Computed values

r2SCAN+rVV10 predicts that the band of the O-H stretch of hydrogen-bonded OH bonded to two Hf (the lower in wavenumber of 2 such; one mode per cell) at the reacting site after the step N-H* + HfCl4 → N-HfCl3* + HCl on aminated monoclinic HfO2(001), with 3.8 bridging NH2 and 3.8 bridging OH per nm² (1.1 nm² cell) (remark: such values missed their lab check in r2SCAN+rVV10; the product may have lower forms) has a harmonic vibrational frequency of 2797 cm-1 and a harmonic wavenumber after deuteration (H → D) of 2043 cm-1. LAK ΔSCF on r2SCAN geometries gives a Ga atom (neighbours O at 1.89, 1.89, 1.92 and 2.00 Å; H at 1.81 Å; nearest metal In at 3.11 Å; 1.81 Å from the defect) at an O vacancy holding one H (charge +1; as H on metal; the missing O was bonded to 3 In and 1 Ga; nearest metals Ga at 2.0 Å, In at 2.1 Å, In at 2.2 Å, In at 2.4 Å and In at 3.6 Å) in amorphous oxide of In and Ga in the atomic ratio 3:1 (remark: not checked against measurements; a learned potential made the glass; without the cell's charged background, about 0.2 eV higher per unit of positive charge) a XPS chemical shift ΔEb of the Ga 2p level relative to its mean in the defect-free film of 0.26 eV. r2SCAN+rVV10 predicts that the band of the bend of OH bonded to Si (mixed with the Si-O stretch of OH bonded to Si; motion of the slab's own bonds; the lower in wavenumber of 2 such; one mode per cell) at the reacting site after the step O-HfBr3* + H2O → O-HfBr2(OH)* + HBr (earlier: HfBr4 binds at O-H and loses Br as HBr) on α-cristobalite SiO2(101) with 4.9 single silanols per nm² (1.6 nm² cell) (remark: not checked against measurements; the product may have lower forms) has a surface-normal component of the infrared intensity per cell of 19 km/mol. r2SCAN+rVV10 gives an O atom (bonded to 3 Al of the surface) of reacted Mo(CO)6 (split into C6MoO5 (on Al) and O (on Al)) on pristine Al(111) (coverage = 0.91/nm2) (remark: other products may be lower) a minimum O–Al bond distance to the substrate of 1.81 Å, a maximum bond length r_max(O–Al_surf) of 1.83 Å and a z − z(top heavy atom of the adsorbate-free surface) of 0.8 Å. HSE06 at r2SCAN's lattice predicts that N on O's site next to N on O's site in rhombohedral LaAlO3 in R-3c (charge +1, C1 symmetry) has a length of the defect's N-N bond of 1.393 Å. RPBE//rev-vdW-DF2 predicts that the reaction SiClF* → SiF* + Cl* on Si-terminated HfSi(210) (axes b < c < a) (remark: not checked against measurements) has a reaction energy for separately adsorbed reactants and products of -0.02 eV. LAK on r2SCAN geometries gives 4H-SiC (P63mc) with Be on 1.56% of the C sites (7.6×10²⁰ cm⁻³) (periodic array of neutral dopants, site beside 4 Si (quasi-cubic), at the undoped r2SCAN lattice, site symmetry 3m, no spin-orbit coupling) (remark: not checked against measurements; another form is close in energy, and other methods may prefer it; the valence band edge is ill-defined) a calculated center of gravity of the majority-spin in-gap impurity band relative to the valence-band maximum of 0.50 eV, a calculated energy of the in-gap impurity band bottom in the majority-spin channel with respect to the valence band edge of 0.15 eV, a calculated top of the spin-up (majority) in-gap impurity band, referenced to the valence band top of 0.79 eV, an occupation of the spin-up (majority) impurity band in the bandgap of 100 %, a degree of localisation on Be of the majority-spin impurity band in the gap of 24 % and a weight on the first coordination shell of Be of the majority-spin impurity band (IB) within the bandgap of 26 %. PBEsol on HSE06 geometries gives O on N's site next to Ti on Al's site in wurtzite AlN in P63mc (charge 0, spin 1, about Cs symmetry, nucleus: Al with 4 N at 1.85 to 1.92 Å, 2.98 Å from the atom with the most spin, mean of 2 alike) a ²⁷Al CQ of 1.63 MHz and a net spin within the atom's Voronoi cell of 0.020 electrons.